DFT results

With r2SCAN ΔSCF on r2SCAN+rVV10 geometries, we obtain for a surface Ni atom (bonded to 4 Si, and to Cl of the adsorbate; 0.2 Å above the adsorbate-free surface's top heavy atom) beside intact adsorbed TaCl5 on bare NiSi(010), in the setting Pnma, whose b is the shortest axis (coverage 0.89 per nm²) (remark: its lab check passed, but had no case like this; the thin slab distorts; the surface is metastable, as it has a lower form; its calibration, in a metal, may not carry over; at best metastable, as a reacted form is lower) a Ni 2p3/2 binding energy (referenced to the Fermi level, calibrated to one measured line) of 852.92 eV. Calculations on a surface Ni atom (bonded to 6 Al and 3 Ni, and to N of the adsorbate; 0.1 Å below the adsorbate-free surface's top heavy atom; one of 2 alike) beside adsorbed atomic N on bare NiAl(110) (coverage 1.08 per nm²) with r2SCAN ΔSCF on r2SCAN+rVV10 geometries (remark: its lab check passed, but had no case like this; a bond of the surface opens) yield a Ni 2p3/2 binding energy (referenced to the Fermi level, calibrated to one measured line) of 852.68 eV, a XPS chemical shift of Ni 2p3/2 from the substrate component of -0.19 eV, an initial-state contribution to the substrate-referenced nickel 2p3/2 binding-energy shift of -0.02 eV and a screening component of the substrate-referenced nickel 2p3/2 binding-energy shift of -0.17 eV.